* tetragonal MnAuCaSi2 in I-4m2: MACE-MPA-0 (machine-learned potential) compression modulus 79 GPa
* monoclinic Al3InN2As2 in Cm, in the unit cell of GaAl3N2As2: r²SCAN (remark: without LO-TO splitting) ω_max(Γ) 587 cm⁻¹
* tetragonal Zn5Se2Te3 in I-4m2: r²SCAN low-frequency dielectric constant 10.3
* tetragonal MgLiCsTe2 in I-4m2: GGA-PBEsol lowest zone-centre optic mode frequency (negative when imaginary) 49.79 cm⁻¹, ε∞ (isotropic average) 5.135, static refractive index n(0) averaged over directions 2.266, birefringence (ne − no) -0.079